First-principles data

## InGaZnO4 (space group P2/m), Hf–vacancy defect pair (Hf_In–V_Ga), ordered rows of Ga and Zn, -1 charge state, total spin 1/2, at the In site 6-fold coordinated by O (average 2.19 Å), near-C1 symmetry
HSE results
net spin on all the Ga atoms: -0.01 electrons
net spin on all the Hf atoms: 0.00 electrons
net spin on all the In atoms: 0.00 electrons
net spin on all the O atoms: 0.99 electrons
net spin on all the Zn atoms: 0.01 electrons